DFT results

| compound | system | functional | remark | result |
|---|---|---|---|---|
| a-Si3N4 surface bearing 4.3 NH2 groups and 4.3 NH groups per nm² | (benzene)(1,3-cyclohexadiene)ruthenium adsorbed on a full inhibitor layer of acetic acid (bound by AcOH + NH2* → C2H3O2* + NH3; 4.3 per nm²), less one molecule per cell,, lateral cell area 1.16 nm², under 10 Pa of gas | transition-state theory on rev-vdW-DF2//r2SCAN+rVV10 | not checked against measurements; one patch of a glass that a learned potential made; the slab has a lower form; with estimated vibrations | log10 of the equilibrium fractional coverage of the molecular (non-dissociated) precursor state at 250 °C, ignoring its reactions -7.9 |
| Al2O3 (amorphous) | reaction Al-O + H2 → Al-H + H-O of one molecule with one Al-O bond, one representative bond, d(Al–O) = 1.79 Å, forming ∠Al–O–Al = 121° and 129°, attacked Al bound to 5 O, leaving O to 3 Al | PBE0-D3(BJ) on r2SCAN+rVV10 geometries | the same calculation in r2SCAN+rVV10 missed its lab check on reaction energies; a learned potential made the glass; other bonds change too; the search is unsure in glasses with a metal; the attacked bond doesn't fully break | ΔE_rxn (vs. free molecule + empty glass, negative = favourable) 1.80 eV |
| bare Si(100), with buckled dimers (p(2×2)) versus methylated amorphous SiO2 (a model of SiOCH), with 2.8 Si-CH3 and 1.4 OH per nm² | initial uptake of Si2H6 with no inhibitor, precursor partial pressure 10 Pa | transition-state theory on rev-vdW-DF2//r2SCAN+rVV10 (no better than guessing on published processes) | this method missed its lab check on sticking probabilities; first steps on ideal surfaces, not a film's selectivity; one patch of a glass that a learned potential made; the limits are for a further step that takes 1 s or no time; the slab may have a lower form; this approach missed its lab check on selectivity | lower limit on log10 of the uptake rate on the bare Si surface normalized to that on SiOCH at 500 °C 7.5; lower limit on log10 of the uptake rate on the bare Si surface normalized to that on SiOCH at 600 °C 6.8; upper bound of log₁₀ of the uptake rate on bare silicon relative to SiOCH at 500 °C 9.6; upper bound of log₁₀ of the uptake rate on bare silicon relative to SiOCH at 600 °C 8.4 |
| cluster of 3 Cu atoms on freestanding single-layer MoS2 with one S vacancy per 16 top-layer S sites | no reaction with the surface | rev-vdW-DF2 | the same calculation in r2SCAN+rVV10 missed its lab check | energy of the heaped or upright form less the flat-lying form -0.06 eV |